Simulation summary

According to PBEsol+D3, a (0001)-oriented surface of Cu$_{3}$Sn (space group P6$_{3}$/mmc) (8.6 Å film) has a density of states within about 0.2 eV of the Fermi energy of 0.285 states/eV per atom.
At the PBEsol level, a (100)-oriented surface of WRuO$_{4}$ (space group Cmmm) (13.5 Å film) shows a density of states within about 0.2 eV of the Fermi energy of 0.565 states/eV per atom.
According to LDA, a (110)-oriented film of NaBi (about 12 Å thick ({100} on the underlying cubic axes)) (remark: doubtful) has a density of states within about 0.2 eV of the Fermi energy of 0.611 states/eV per atom.
At the r2SCAN level, a (110)-oriented surface of HfPtBi (space group I4mm) (9.7 Å film) (remark: doubtful) shows a density of states within about 0.2 eV of the Fermi energy of 0.288 states/eV per atom.